DFT results

- amorphous SiO2 surface with 4.1 OH groups per nm², band of the O-H stretch of hydrogen-bonded OH bonded to Si (one mode per cell) at the reacting site before the step O-H* + (O)2MoCl3* → (O)3MoCl2* + HCl (earlier: MoCl5 binds at O-H and loses Cl as HCl, then the grafted group loses Cl as HCl to another O-H), supercell cross-section 1.5 nm²: DFT-PBEsol (remark: not checked against measurements; one small patch, and a learned potential made the glass) infrared intensity (per cell, field normal to the surface) 45 km/mol